Computed values

crystal & space group & theory & remark & InPSSe3–InPSTe3 mixing energy (P1 endmembers as reference) [meV per atom] \\
\hline
In2P2S2Te3Se3 & P1, No. 1 & LDA & doubtful: it includes the strain energy of another functional's geometry & 12.78 \\